Simulation summary

When orthorhombic InCl (Cmcm) is calculated with PBEsol, the lowest q = 0 optical phonon frequency ν_opt (minus sign if imaginary) is 24.44 cm-1.

When tetragonal SrZn2GaSi (I4mm) (under uniaxial strain of +1.6% in the [100] direction) is calculated with PBEsol, the lowest q = 0 optical phonon frequency ν_opt (minus sign if imaginary) is 74.70 cm-1.

We ran r2SCAN+D3(BJ) on trigonal Sn2TiS3Se3 (P3m1) and found that its lowest q = 0 optical phonon frequency ν_opt (minus sign if imaginary) is 20.17 cm-1.

When tetragonal Ta4NiCo (I422) is calculated with r2SCAN, the lowest q = 0 optical phonon frequency ν_opt (minus sign if imaginary) is 66.89 cm-1.

We ran r2SCAN on velikite (Cu2HgSnS4) (under uniaxial strain of +1% in the [110] direction) and found that its lowest q = 0 optical phonon frequency ν_opt (minus sign if imaginary) is 43.90 cm-1.

We ran r2SCAN on monoclinic Na2Li2SnO4 (C2/m) (under uniaxial strain of -1.5% in the [100] direction) and found that its lowest q = 0 optical phonon frequency ν_opt (minus sign if imaginary) is 162.2 cm-1, its average ε∞ is 2.965 and its directionally averaged long-wavelength refractive index is 1.722.

We ran LDA on Zn2Al2S2Se3 (P-3m1) and found that its lowest q = 0 optical phonon frequency ν_opt (minus sign if imaginary) is -49.26 cm-1.

We ran HSE06 on orthorhombic Ta5V (Cmmm) (+0.75% isotropic strain within the (010) plane) and found that its lowest q = 0 optical phonon frequency ν_opt (minus sign if imaginary) is 72.70 cm-1.

When tetragonal TbRu2B2 (I4/mmm) (-1.5% strain along [110], no Poisson relaxation) is calculated with PET-OMat-S (machine-learned potential), the lowest q = 0 optical phonon frequency ν_opt (minus sign if imaginary) is 96.22 cm-1.

When orthorhombic AuSn (Pnma) is calculated with r2SCAN, the lowest q = 0 optical phonon frequency ν_opt (minus sign if imaginary) is 33.68 cm-1.

We ran HSE06 on orthorhombic Sr2Zn3Ge (Pmm2) and found that its lowest q = 0 optical phonon frequency ν_opt (minus sign if imaginary) is 76.42 cm-1.

We ran PBEsol on hexagonal Mg3ZnO4 (P-6m2) and found that its lowest q = 0 optical phonon frequency ν_opt (minus sign if imaginary) is 149.6 cm-1, its lattice thermal conductivity at 300 K, averaged over x, y and z is 29.23 W m⁻¹ K⁻¹, its phonon thermal conductivity κph in the plane normal to c at 300 K is 26.08 W m⁻¹ K⁻¹, its κL,c(300 K) is 35.51 W m⁻¹ K⁻¹ and its direction-averaged lattice contribution to the thermal conductivity at 300 K with every element isotopically pure is 30.39 W m⁻¹ K⁻¹.

We ran optB88-vdW on ZrWS3Te (P3m1) and found that its lowest q = 0 optical phonon frequency ν_opt (minus sign if imaginary) is 20.07 cm-1.

We ran PBEsol on rhombohedral In4NAs2P (R3m) and found that its lowest q = 0 optical phonon frequency ν_opt (minus sign if imaginary) is 32.81 cm-1.

We ran PBEsol on rhombohedral Ba2SrH3O3Br3 (R3) (under uniaxial strain of +2% in the [11-20] direction) and found that its lowest q = 0 optical phonon frequency ν_opt (minus sign if imaginary) is 39.48 cm-1, its average ε∞ is 3.336 and its directionally averaged long-wavelength refractive index is 1.827.

When tetragonal Ti2NbSi2 (P4/mbm) (under uniaxial strain of +1.5% in the [110] direction) is calculated with HSE06, the lowest q = 0 optical phonon frequency ν_opt (minus sign if imaginary) is 124.5 cm-1.

When α′-CoFe (-2.4% isotropic strain within the (110) plane) is calculated with HISS, the lowest q = 0 optical phonon frequency ν_opt (minus sign if imaginary) is 281.6 cm-1.

When orthorhombic Be2Mg2STe3 (Pmm2) is calculated with HSE06, the lowest q = 0 optical phonon frequency ν_opt (minus sign if imaginary) is 41.36 cm-1.

We ran WC on cubic YAu2In (Fm-3m) (with the lattice vectors of ZrAu2In) and found that its lowest q = 0 optical phonon frequency ν_opt (minus sign if imaginary) is 91.64 cm-1.

We ran MACE-MPA-0 (machine-learned potential) on tetragonal AgHg2BSe4 (I-4) (+1.6% isotropic strain within the (001) plane) and found that its lowest q = 0 optical phonon frequency ν_opt (minus sign if imaginary) is 23.42 cm-1.

We ran PBEsol on orthorhombic CaAg2GeS4 (I222) (+1.5% strain along [100], no Poisson relaxation) and found that its lowest q = 0 optical phonon frequency ν_opt (minus sign if imaginary) is 49.84 cm-1.

We ran r2SCAN on half-Heusler ZrPtSn and found that its lowest q = 0 optical phonon frequency ν_opt (minus sign if imaginary) is 165.3 cm-1, its lattice thermal conductivity at 300 K, averaged over x, y and z is 16.49 W m⁻¹ K⁻¹ and its direction-averaged lattice contribution to the thermal conductivity at 300 K with every element isotopically pure is 17.39 W m⁻¹ K⁻¹.

We ran PET-OMat-S+D3(BJ) (machine-learned potential) on rhombohedral HgZn3S3Se (R3m) and found that its lowest q = 0 optical phonon frequency ν_opt (minus sign if imaginary) is 42.26 cm-1, its lattice thermal conductivity at 300 K, averaged over x, y and z is 3.440 W m⁻¹ K⁻¹, its phonon thermal conductivity κph in the plane normal to c at 300 K is 3.383 W m⁻¹ K⁻¹, its κL,c(300 K) is 3.555 W m⁻¹ K⁻¹ and its direction-averaged lattice contribution to the thermal conductivity at 300 K with every element isotopically pure is 3.545 W m⁻¹ K⁻¹.

We ran PBEsol on InGaY2N4 (R3m) (+1.2% uniaxial strain along [11-20]) and found that its lowest q = 0 optical phonon frequency ν_opt (minus sign if imaginary) is 41.12 cm-1.

When AlSb (P63/mmc) is calculated with MACE-MPA-0 (machine-learned potential), the lowest q = 0 optical phonon frequency ν_opt (minus sign if imaginary) is 94.35 cm-1.

When hexagonal Ba2PtCuSb2 (P-6m2) is calculated with HSE06, the lowest q = 0 optical phonon frequency ν_opt (minus sign if imaginary) is 44.53 cm-1.

When rhombohedral Au2SnSb (R-3m) (-1.5% isotropic strain within the (11-20) plane) is calculated with PET-OMat-S (machine-learned potential), the lowest q = 0 optical phonon frequency ν_opt (minus sign if imaginary) is 67.70 cm-1.

We ran MACE-MPA-0 (machine-learned potential) on orthorhombic YNaSSe (Cmm2) (with the lattice vectors of YAgSSe) and found that its lowest q = 0 optical phonon frequency ν_opt (minus sign if imaginary) is -75.30 cm-1.

When In2Al5N4As3 (Cm) (on the lattice of In2Ga5N4As3) is calculated with PBEsol, the lowest q = 0 optical phonon frequency ν_opt (minus sign if imaginary) is 55.88 cm-1.

When orthorhombic NbTa3 (Immm) (pressure: 8 GPa) is calculated with BLYP, the lowest q = 0 optical phonon frequency ν_opt (minus sign if imaginary) is 98.02 cm-1.

When monoclinic SnFBr (C2/m) (pressure: 2 GPa) is calculated with r2SCAN+rVV10, the lowest q = 0 optical phonon frequency ν_opt (minus sign if imaginary) is 42.48 cm-1.

When LaLuAg2Cu2Zn6 (Imm2) (+1.6% biaxial strain in the (010) plane) is calculated with PBEsol, the lowest q = 0 optical phonon frequency ν_opt (minus sign if imaginary) is 49.28 cm-1.